Calculated properties

Crystal  Symmetry  System  Method  Remark  Result
interstitial O at the coincidence interface of Al-terminated θ-CuAl2(001) with TiN(001)  -  solute coverage 1 atom per 0.72 nm², 1:4 coincidence cell, 0° rotation, TiN strained 0.3% and 0.3%  PBEsol  the same calculation in r2SCAN missed its lab check; an idealized interface, with no sites tried inside the TiN  Rice-Wang change in the work of separation per solute atom (negative if embrittling) (solute on the CuAl2 fracture surface) -0.29 eV
aqueous complexation reaction [Pd(H2O)4]2+ + NH3 = [Pd(NH3)(H2O)3]2+ + H2O  -  -  PBE0-D3(BJ)/SMD//B3LYP-D4 with no outer waters  the same calculation in ωB97M-V/SMD missed its lab check; the method's mean absolute error on like measurements is 8.8 log units  log10 of the binding constant at 25 °C 16.2
amorphous HfO2 with 6.7 OH per nm²  -  reaction [C6H6N]* + HfCl4 → Cl* + [C6H6N]HfCl3 at a full inhibitor layer of aniline (bound by aniline + OH* → C6H6N* + H2O; 4.2 per nm²), 1.19 nm² cell  rev-vdW-DF2//r²SCAN+rVV10  not checked against measurements; from a constrained structure, not a true saddle; one patch of a glass that a learned potential made  transition-state energy (relative to the separated reactants) 0.79 eV; activation barrier (from the adsorbed state) 1.23 eV
isolated neutral Xe–Ba atom pair  -  lowest electronic state found, relative to the separated-atom limit  scalar-relativistic Hartree-Fock  not checked against measurements  interaction energy (0.8 Å apart) 839.8 eV; interaction energy (0.9 Å apart) 549.6 eV; interaction energy (1 Å apart) 370.2 eV; interaction energy (1.1 Å apart) 258.6 eV; interaction energy (1.2 Å apart) 186.0 eV; interaction energy (1.3 Å apart) 136.3 eV
H-terminated Si(100)-(2×1), one H per surface dimer atom  -  reaction Hacac → C5H8O2* (in which the surface's Si-Si bond parts; Hacac = acetylacetone (enol)), 1.18 nm² surface unit cell  rev-vdW-DF2//r²SCAN+rVV10  not checked against measurements  reaction energy (from the separated reactants to the adsorbed products) -0.59 eV
the gas-phase reaction CH3N(CH3)CH2CHCH2 → HN(CH3)2 + CH2CCH2  -  -  PBE0-D3(BJ)  not checked against measurements  reaction enthalpy at 298 K 122.1 kJ/mol; reaction entropy at 298 K and 1 bar 162 J/(mol K)
gaseous Mn(CO)5  -  name: pentacarbonylmanganese  binary-encounter-Bethe (BEB) theory on Hartree-Fock orbitals with an ωB97M-V threshold  not checked against measurements; its ionization threshold is unsure; Hartree-Fock's electronic state may differ from DFT's  total electron-impact ionization cross section at 50 eV 12.5 Å²; total electron-impact ionization cross section at 70 eV 14.4 Å²; total electron-impact ionization cross section at 100 eV 15.1 Å²; total electron-impact ionization cross section at 200 eV 13.5 Å²; total electron-impact ionization cross section at 500 eV 8.67 Å²; total electron-impact ionization cross section at 1000 eV 5.47 Å²
amorphous oxide with a metal composition of In:Ga:Zn = 2:1:2  -  In atom (bonded to 6 O; to 5 O without the defect; 2.75 Å from the defect) at interstitial H (charge -1; as a hydroxyl; nearest metals Zn at 2.3 Å, Zn at 2.4 Å, In at 2.5 Å, In at 2.7 Å and In at 3.3 Å)  r2SCAN  such values missed their lab check, which had only other elements; a learned potential made the glass; metals trap two of the electrons, and in HSE06 such forms are almost never as stable as charge +1; includes a lasting rearrangement of the glass  quadrupole coupling C_Q of ¹¹⁵In 182 MHz; field-gradient asymmetry η 0.56
(La, Nb)-codoped t-HfO2 (P42/nmc) with dopants on 12.5% and 12.5% of cation sites, respectively  -  fully relaxed Hf24La4Nb4O64 supercell, one special quasi-random structure  r²SCAN+rVV10  not checked against measurements; the tetragonal cell is distorted, and is tetragonal only on average  mean optical permittivity 4.88
Si in place of one W atom 1.2 Å below the Si-terminated tetragonal WSi2(112) surface  -  Si displaced from the lattice site after relaxation  rev-vdW-DF2  -  height of Si above the clean surface's top atoms -0.41 Å; displacement of Si from the lattice site 1.29 Å; distance from Si to the nearest Si 2.39 Å; Bader charge of Si -0.10 e; largest displacement of a host atom 1.14 Å
reduced-density amorphous InGaZnO4 (ρ = 4.75 g cm⁻³)  -  In atom (bonded to 6 O at 2.08 to 2.39 Å), pristine, quenched model 2  r²SCAN with semicore states  such values missed their lab check, which had only other elements; a learned potential made the glass; the sign means little, as η is near 1  quadrupole coupling C_Q of ¹¹⁵In 314 MHz
isolated neutral Se–Ta atom pair  -  lowest electronic state found, relative to the separated-atom limit  scalar-relativistic ωB97M-V  not checked against measurements; lacks spin-orbit coupling, which matters here  interaction energy (1.6 Å apart) 10.03 eV; interaction energy (1.8 Å apart) 0.326 eV; interaction energy (2 Å apart) -3.477 eV
RuAl  Pm-3m  interstitial Ar, most stable site, Ar next to 4 Al and 4 Ru  r2SCAN  -  Bader charge of Ar -0.50 e; Bader volume of Ar 13.5 Å³
gaseous Mo(EtCp)  -  name: (ethylcyclopentadienyl)molybdenum  B2GP-PLYP-D3(BJ)//ωB97X-D3(BJ)  -  vertical ionization energy 5.89 eV
reaction Al(Me-amd)(CH3)2* → Al(CH3)2* + Me-amd* on Rh(111)  -  Me-amd: N,N'-dimethylacetamidinate  rev-vdW-DF2  this method puts whole depositions too far uphill  reaction energy (each species adsorbed separately) 0.09 eV
gas-phase dissociative ionization e⁻ + BH2(SiMe3) → BH(SiMe3) + H⁺ + 2 e⁻  -  -  r²SCAN-D4//ωB97X-D3(BJ)  not checked against measurements  thermochemical threshold energy at 0 K 17.69 eV
a-SiBCN (8 at.% H, Si28B24N54C8H10 supercell)  -  reaction B-C + H2O → B-OH + H-C of one molecule with one B-C bond, at one 1.59 Å bond picked for a low transition state, with the attacked B bonded to 2 N and 1 C, and the leaving C to 3 B and 1 Si at angles of 99°, 116° and 126° to the bond, in the product  r²SCAN+rVV10  the glass is a bond-switching model  distance from the attacked B to the leaving C 2.81 Å; distance from the attacked B to the molecule's O 1.39 Å; distance from the molecule's O to the transferred H 1.92 Å; distance from the leaving C to the transferred H 1.07 Å
W  Im-3m  free-standing 0.67 nm thick (110) film, 3 atomic layers, with 7 H atoms/nm² adsorbed in an ordered layer on the top face, 300 K, current along [1-1-1]  r2SCAN  not checked against measurements  ballistic conductance per width 9.82 G₀/nm; ballistic conductance per cross-sectional area 1.13 ×10¹⁵ S/m²; ratio to the bulk's ballistic conductance per area 1.36; ratio to the bulk's conductivity (at the same constant relaxation time) 0.916; ratio to the clean film's ballistic conductance (along the same crystal direction) 0.842
amorphous Ta4N5 with one added Ru atom  -  initial guess: largest voids, structure relaxed, mean across sites  RPBE on r²SCAN geometries  the same calculation in r2SCAN missed its lab check; a learned potential made the glass; the glass settled further at some sites; single hops understate the barrier to diffusion  barrier of the easiest single hop 1.05 eV; solution energy at the easiest hop's saddle (against bulk Ru) 2.16 eV
β-Si3N4  P63/m  Ta on Si's site  HSE06  this method missed its lab check on levels  emission width at 300 K (hole capture at charge 0) 0.66 eV
[Ga(OH)3(H2O)2] = [Ga(OH)4]⁻ + H2O + H⁺ in water  -  -  ωB97M-V/SMD//B3LYP-D4 with no outer waters and a literature proton hydration energy  this method missed its lab check; the method's mean absolute error on like measurements is 4.1 log units  pKa at 25 °C 1.3; standard Gibbs energy of reaction at 25 °C 7.4 kJ/mol
Si-H bond oxidation by HO2⁻ in water (Si cluster model SiH(SiH3)2-H)  -  1 further explicit water, etchant at 1 mol/L, multistep oxidation  PBE0-D3(BJ)/SMD//B3LYP-D4  this method missed its lab check; in ωB97M-V/SMD it lies below a neighboring minimum, so is no barrier from that side; with so few waters the separated reactants lie too high, so the etchant seems too reactive  Gibbs energy of the first transition state relative to the separated reactants (Si-O forms, 25 °C) 27.3 kJ/mol
the gas-phase dissociation NbF4(NCO) → NbF4 + NCO  -  -  B2GP-PLYP-D3(BJ)//ωB97X-D3(BJ)  not checked against measurements  bond dissociation energy at 0 K 4.01 eV
*AlHI2 → *AlI2 + *H over Cu(111)  -  -  optB88-vdW//rev-vdW-DF2  the same calculation in rev-vdW-DF2 missed its lab check  activation barrier from the adsorbed reactant 0.30 eV; energy of the transition state relative to the gas-phase reactant -1.86 eV
amorphous Si36F8O68 representing fluorosilicate glass (SiOF) with 7 at.% F  -  reaction Si-F + NH3 → Si-NH2 + HF of one molecule with one Si-F bond, at one 1.58 Å bond picked for a low transition state, with the attacked Si bonded to F at 1.58, O at 1.60, O at 1.61 and O at 1.62 Å, and the leaving F to Si at 1.58 Å, the 1st of 2 such  r²SCAN+rVV10  barely checked against measurements; the glass is a bond-switching model; other bonds change too; probably about 0.2 eV too low, to judge by coupled cluster on molecules; the highest of 2 saddles  transition-state energy (relative to the free gas and the empty glass) 0.45 eV; activation barrier (from the molecule's lowest state beside the bond) 0.68 eV
4H-SiC(11-20)/SiO2 interface structure  -  Si dangling bond (backed by three C) (charge +1; 1.1 Å into the 4H-SiC from the interface; nearest its centre are Si at 0.0 Å, C at 1.7 Å and C at 1.8 Å) in a stack  PBEsol on HSE06 geometries  atoms' shifts narrowly missed their lab check; one small model of the interface  initial-state Si 2p binding-energy shift caused by the defect (one atom 0.0 Å from the defect's centre) 1.75 eV; initial-state C 1s binding-energy shift caused by the defect (one atom 1.7 Å from the defect's centre) 1.18 eV; initial-state C 1s binding-energy shift caused by the defect (mean over 2 atoms 1.8 Å from the defect's centre) 1.15 eV; initial-state O 1s binding-energy shift caused by the defect (one atom 2.5 Å from the defect's centre) 0.74 eV; initial-state Si 2p binding-energy shift caused by the defect (one atom 2.7 Å from the defect's centre) 0.68 eV; initial-state Si 2p binding-energy shift caused by the defect (one atom 2.8 Å from the defect's centre) 0.82 eV
asymmetric 61.9° grain boundary (1 -5 5)/(-7 -1 1) (Σ17) in fcc Al  -  -  r²SCAN + Landauer transport  this method missed its lab check  specific resistance 0.373 fΩ m²; mean electron reflection probability (incident from the (1 -5 5) grain) 32.4 %; mean electron reflection probability (incident from the (-7 -1 1) grain) 36.6 %; Landauer conductance per area 0.9256 ×10¹⁵ S/m²
gas-phase reaction BH2(vinyl) → BH3 + C2H2  -  -  transition-state theory on PBE0-D3(BJ)//ωB97M-V  not checked against measurements; the saddle lies below the separated products  log10 of the high-pressure rate constant in s⁻¹ (200 °C) -8.8; log10 of the high-pressure rate constant in s⁻¹ (300 °C) -4.4; log10 of the high-pressure rate constant in s⁻¹ (400 °C) -1.3
Al(C2H5)3I* → Al(C2H5)3* + I* on the Al-terminated Al3Ti(110) surface  -  -  harmonic transition-state theory on rev-vdW-DF2  this method missed its lab check on barriers; only an estimate, as no saddle converged; a reactant or product has no intact minimum  log10 of the forward rate constant in s⁻¹ (200 °C) 9.9; log10 of the forward rate constant in s⁻¹ (300 °C) 10.5; log10 of the forward rate constant in s⁻¹ (400 °C) 10.9
4H-SiC  P63mc  O on C's site next to a vacancy of Si, 4H polytype, charge +1, spin 3/2, on the hexagonal site of C and the quasi-cubic site of Si, about Cs symmetry, nucleus: C with 4 Si at 1.86 to 1.95 Å, 3.12 Å from the atom with the most spin  DD-PBE0 on HSE06 geometries  a state with opposed spins is lower; not HSE06's ground state  isotropic ¹³C hyperfine coupling a 11.2 MHz; axial ¹³C hyperfine coupling b (A∥ = a + 2b) -0.92 MHz; net spin on the atom (in its Voronoi cell) 0.049 electrons
amorphous oxide with a metal composition of In:Ga:Zn = 4:1:1  -  O atom (bonded to 3 In at 2.07 to 2.14 Å), pristine, quenched model 3  r2SCAN  such values missed their lab check; a learned potential made the glass  quadrupole coupling C_Q of ¹⁷O 2.73 MHz; field-gradient asymmetry η 0.83
gaseous Nb(NtBu)Br2  -  name: dibromo(tert-butylimido)niobium  binary-encounter-Bethe (BEB) theory on Hartree-Fock orbitals with an ωB97M-V threshold  not checked against measurements; Hartree-Fock's electronic state may differ from DFT's  electron-impact ionization rate coefficient (Maxwellian electrons, kT = 2 eV) 8.1e-16 m³/s; electron-impact ionization rate coefficient (Maxwellian electrons, kT = 3 eV) 5.9e-15 m³/s; electron-impact ionization rate coefficient (Maxwellian electrons, kT = 5 eV) 3.6e-14 m³/s; electron-impact ionization rate coefficient (Maxwellian electrons, kT = 10 eV) 1.8e-13 m³/s